DFT results

When CaMg2WO6 (space group R3) is calculated with r2SCAN, the energy above hull is 83 meV/atom, the cohesive energy is 5.88 eV/atom, the density is 5.33 g/cm³ and the formation energy with spin-orbit coupling is -2.826 eV/atom.

We ran HSE06 on SrVF₄ (space group C2/c, #15) and found that its sizes of the largest moments within atomic spheres (V) is 2.25 μB.

When Cs2KTlCl6 (space group Fm-3m) is calculated with HSE06, the calculated band gap is 3.76 eV.

We ran r²SCAN+rVV10 on GdSiI (space group P-3m1) and found that its colour CIELAB (L*) is 64, its colour CIELAB (a*) is 4, its colour CIELAB (b*) is 8 and its colour CIELAB (C*) is 9.